DFT results

WC run on NiAgAl2 in R-3m finished: average band velocity magnitude at E_F = 7.439 10⁵ m/s
MS2 run on L10 NiCu in P4/mmm finished: average band velocity magnitude at E_F = 3.409 10⁵ m/s
DFT-PBE run on AuAg in Pm-3m (remark: doubtful) finished: average band velocity magnitude at E_F = 11.33 10⁵ m/s, energy per atom referenced to the CuPt-type structure = 31.17 meV/atom
DFT (LDA) run on In3Ga in Cmmm (remark: doubtful) finished: average band velocity magnitude at E_F = 10.97 10⁵ m/s
DFT-PBE run on rocksalt SnAs finished: average band velocity magnitude at E_F = 13.90 10⁵ m/s
DFT-PBEsol run on TaNbP2 in Pmm2, +1.6% uniaxial strain along [010], other dimensions held (remark: doubtful) finished: average band velocity magnitude at E_F = 3.290 10⁵ m/s
DFT-PBEsol run on CdFeOS in R3m, -0.5% uniaxial strain along [0001] finished: average band velocity magnitude at E_F = 1.857 10⁵ m/s, spin polarization P close to the Fermi level = -55.18 %, maximum local spin moment = 3.273 μB, E(ε) − E(0) = 0.027 meV/atom, uniaxial normal stress (compression negative) = -0.326 GPa
DFT-PBEsol run on FeCoNi in P3m1 finished: average band velocity magnitude at E_F = 2.407 10⁵ m/s, spin polarization P close to the Fermi level = -60.33 %, maximum local spin moment = 2.309 μB
rev-vdW-DF2 run on ZnGeS2 in P4mm, on the lattice of ZnSnS2 finished: average band velocity magnitude at E_F = 4.435 10⁵ m/s
DFT-PBEsol run on SiAl2 in P-3m1, on the lattice of GaAl2 (remark: doubtful) finished: average band velocity magnitude at E_F = 12.65 10⁵ m/s
WC run on Co2FeIn in Fm-3m, on the lattice of Co2FeAl finished: average band velocity magnitude at E_F = 5.331 10⁵ m/s, maximum local spin moment = 2.701 μB
DFT-PBE run on TiPt in Pm-3m, on the lattice of TiFe (remark: doubtful) finished: average band velocity magnitude at E_F = 4.639 10⁵ m/s
revTPSS run on Ta2CuAl in Pmmm (remark: doubtful) finished: average band velocity magnitude at E_F = 3.747 10⁵ m/s
DFT-PBEsol run on Zr2V in P-6m2 (remark: doubtful) finished: average band velocity magnitude at E_F = 2.526 10⁵ m/s
DFT-PBE run on TaNbC2 in P4/mmm, on the lattice of TaNbN2 finished: average band velocity magnitude at E_F = 8.786 10⁵ m/s
DFT-PBEsol run on L12 Pd3Au in Pm-3m (remark: doubtful) finished: average band velocity magnitude at E_F = 2.452 10⁵ m/s
DFT (r2SCAN) run on Cu, +2% biaxial strain in the (001) plane finished: average band velocity magnitude at E_F = 11.55 10⁵ m/s
DFT-PBE run on HfMoN2 in P-3m1 finished: average band velocity magnitude at E_F = 3.655 10⁵ m/s
DFT-PBEsol run on TiCo2Be in Fm-3m finished: average band velocity magnitude at E_F = 3.271 10⁵ m/s
SCAN run on EuSiSb2 in P3m1 finished: average band velocity magnitude at E_F = 3.421 10⁵ m/s, maximum local spin moment = 6.795 μB
DFT-PBEsol run on Cu3Ni in I4/mmm, -1% uniaxial strain along [100] finished: average band velocity magnitude at E_F = 5.578 10⁵ m/s, E(ε) − E(0) = 0.385 meV/atom, uniaxial normal stress (compression negative) = -1.000 GPa
DFT-PBEsol run on HgCu2 in P-3m1 (remark: doubtful) finished: average band velocity magnitude at E_F = 10.10 10⁵ m/s
DFT-PBE run on Pb2SbCl in P4/mmm (remark: doubtful) finished: average band velocity magnitude at E_F = 6.295 10⁵ m/s
DFT-PBE run on ZrN in Fm-3m, on the lattice of NbN (remark: doubtful) finished: average band velocity magnitude at E_F = 11.16 10⁵ m/s
DFT-PBE run on AuAg2Sb in P-6m2 (remark: doubtful) finished: average band velocity magnitude at E_F = 9.803 10⁵ m/s
DFT-PBEsol run on ZnCu2 in I4/mmm (remark: doubtful) finished: average band velocity magnitude at E_F = 11.74 10⁵ m/s
DFT-PBEsol run on CuAlO2 in P3m1 finished: average band velocity magnitude at E_F = 1.150 10⁵ m/s
DFT-PBE run on SrPd in Cmcm (remark: doubtful) finished: average band velocity magnitude at E_F = 3.204 10⁵ m/s
DFT (r2SCAN) run on MgEu in Pm-3m finished: average band velocity magnitude at E_F = 2.655 10⁵ m/s, maximum local spin moment = 6.561 μB
DFT (LDA) run on B2 CdAg (remark: doubtful) finished: average band velocity magnitude at E_F = 14.91 10⁵ m/s
DFT-PBEsol run on LiCo2Sn in Fm-3m finished: average band velocity magnitude at E_F = 3.124 10⁵ m/s, shear modulus (VRH average) = 72.48 GPa, Young's modulus (Voigt–Reuss–Hill average) = 185.9 GPa, elastic stiffness c11 = 202.7 GPa, elastic stiffness c12 = 112.5 GPa, elastic stiffness c44 = 99.65 GPa
DFT-PBE run on Pt2SbAs in P-6m2 finished: average band velocity magnitude at E_F = 6.861 10⁵ m/s